Computed values

- the reaction MoF2* + H* → MoF* + HF* on Mo(110): RPBE//rev-vdW-DF2 (remark: a lower path, on which other bonds change too, may exist) activation barrier from the separately adsorbed reactants 1.96 eV
- conversion of adsorbed CH2C(CH2)O and adsorbed oxygen into adsorbed CH2C(CH)O and adsorbed OH on Ru(10-15): RPBE//rev-vdW-DF2 activation barrier from the separately adsorbed reactants 1.87 eV